DFT results

## gallium nitride (GaN), Cu substituting for Ga (CuGa), charge +1, spin 3/2, about C3v symmetry, nucleus: Ga with 4 N at 1.94 to 1.96 Å, 5.2 Å from the atom with the most spin
DD-PBE0 on HSE06 geometries results
⁶⁹Ga nuclear quadrupole coupling eQV_zz/h: 5.79 MHz
Voronoi atomic spin population ρ: -0.001 electrons